Simulation summary

compound; symmetry; functional; formation energy [eV per atom]
Sn4Pd5Ag6Cu; Fmm2; SevenNet-0 (machine-learned potential); -0.23